tetragonal Al₆RhTi₅ [P4/mmm]
functional: PBEsol
density: 4.527 g/cm³
mean distance to the nearest neighbour: 2.752 Å
lattice constant a: 2.832 Å
lattice constant c: 23.06 Å
mean distance from the Ti site to its 8 nearest neighbours: 2.824 Å

beta-MgPd3 [Pm-3m]
functional: PBEsol
remark: doubtful
density: 9.556 g/cm³